According to HSE06//r2SCAN+rVV10, the removal of one surface atom as SiCl(g) on 4.9 Cl atoms nm⁻² on initially bare Si0.5Ge0.5(100) with p(2×2) buckled dimers (1.23 nm² supercell) (remark: not checked against measurements; an upper bound; its electronic state is in doubt; one random arrangement of the alloy) has a ΔE_rem (minimum over sites found, any ligands supplied by the surface) of 4.63 eV.

At the RPBE//r2SCAN+rVV10 level, the removal of one surface atom as TiBr4(g) on initially clean rutile TiO2(110) with 7.8 adsorbed HBr molecules per nm² (1.15 nm² supercell) (remark: not checked against measurements; a rebuilt layer, which a real surface needn't reach; an upper bound; sensitive to the slab's thickness) shows a ΔE_rem (minimum over sites found, any ligands supplied by the surface) of -1.81 eV.

At the r2SCAN+rVV10 level, the removal of one surface atom as NH3(g) on GaN(0001) with 1.0 × 10¹⁴ HF/cm² adsorbed on an initial termination of 75% Ga–OH and 25% Ga–H2O (1.05 nm² supercell) (remark: not checked against measurements; a rebuilt layer, which a real surface needn't reach; an upper bound; the polar slab has an unscreened field; the starting surface has a lower form) shows a ΔE_rem (minimum over sites found, any ligands supplied by the surface) of 1.27 eV.

According to RPBE//r2SCAN+rVV10, the removal of one surface atom as GeCl4(g) on initially bare Ge(100), with buckled dimers (p(2×2)), after adsorbing 6.3 HCl per nm² (1.28 nm² cell) (remark: not checked against measurements; a rebuilt layer, which a real surface needn't reach; an upper bound) has a ΔE_rem (minimum over sites found, any ligands supplied by the surface) of 2.26 eV.

At the rev-vdW-DF2//r2SCAN+rVV10 level, the removal of one surface atom as PdCl2(g) on Cl-adsorbed Pd(100) (θ = 6.6 Cl/nm², initially adsorbate-free surface) (1.21 nm² supercell) (remark: not checked against measurements; an upper bound; its electronic state is in doubt; r2SCAN+rVV10's magnetism here may be an artefact) shows a ΔE_rem (minimum over sites found, any ligands supplied by the surface) of 3.94 eV.

According to RPBE//r2SCAN+rVV10, the removal of one surface atom as Zr(g) on H-covered ZrN(100) at a coverage of 7.2 H atoms/nm², starting from the clean surface (0.84 nm² supercell) (remark: not checked against measurements; a rebuilt layer, which a real surface needn't reach; an upper bound) has a ΔE_rem (minimum over sites found, any ligands supplied by the surface) of 7.87 eV.

At the HSE06//r2SCAN+rVV10 level, the removal of one surface atom as SiF2(g) on mixed Br/F-terminated Si(100)-(2×1), made from the one-Br-per-dimer-atom surface by replacing 6.8 Br per nm² with F (1.18 nm² supercell) (remark: not checked against measurements; an upper bound) shows a ΔE_rem (minimum over sites found, any ligands supplied by the surface) of 4.66 eV.

At the r2SCAN+rVV10 level, the removal of one surface atom as CH2(g) on diamond(111), with one H on each top C atom, after adsorbing 4.6 H per nm² (0.88 nm² supercell) (remark: not checked against measurements; a rebuilt layer, which a real surface needn't reach; an upper bound) shows a ΔE_rem (minimum over sites found, any ligands supplied by the surface) of 5.70 eV.

At the rev-vdW-DF2//r2SCAN+rVV10 level, the removal of one surface atom as AsCl3(g) on initially bare GaAs(110), after adsorbing 17.7 Cl per nm² (1.35 nm² cell) (remark: not checked against measurements; a rebuilt layer, which a real surface needn't reach; an upper bound) shows a ΔE_rem (minimum over sites found, any ligands supplied by the surface) of 0.71 eV.

According to r2SCAN+rVV10, the removal of one surface atom as NF3(g) on initially bare NbN(100), after replacing 7.7 N per nm² by 3 F each (0.78 nm² cell) (remark: not checked against measurements; a rebuilt layer, which a real surface needn't reach; an upper bound; r2SCAN+rVV10's magnetism here may be an artefact; the slab may be too thin) has a ΔE_rem (minimum over sites found, any ligands supplied by the surface) of 14.78 eV.

According to RPBE//r2SCAN+rVV10, the removal of one surface atom as TaO2(g) on O-adsorbed Ta(110) (θ = 3.3 O/nm², initially adsorbate-free surface) (0.92 nm² supercell) (remark: not checked against measurements; an upper bound) has a ΔE_rem (minimum over sites found, any ligands supplied by the surface) of 8.23 eV.

According to HSE06//r2SCAN+rVV10, the removal of one surface atom as SiF(g) on initially bare 4H-SiC(11-20) slab + 7.5 F nm⁻² (1.07 nm² supercell) (remark: not checked against measurements; an upper bound) has a ΔE_rem (minimum over sites found, any ligands supplied by the surface) of 4.52 eV.

At the rev-vdW-DF2//r2SCAN+rVV10 level, the removal of one surface atom as Ru(g) on initially bare Ru(10-10), after adsorbing 2.2 F per nm² (0.92 nm² cell) (remark: not checked against measurements; an upper bound; its electronic state is in doubt; not fully relaxed; r2SCAN+rVV10's magnetism here may be an artefact) shows a ΔE_rem (minimum over sites found, any ligands supplied by the surface) of 8.20 eV.